[HSE06 hybrid DFT] ordered In0.25Al0.75P [P-43m], calcium-on-indium substitution (CaIn), ordered alloy: distance from the Ca atom to its nearest neighbour, P (charge +1) = 2.69 Å, displacement of the Ca atom from the lattice site (charge +1) = 0.26 Å, distance from the Ca atom to its nearest neighbour, P (charge 0) = 2.69 Å, displacement of the Ca atom from the lattice site (charge 0) = 0.25 Å, distance from the Ca atom to its nearest neighbour, P (charge -1) = 2.66 Å, displacement of the Ca atom from the lattice site (charge -1) = 0.02 Å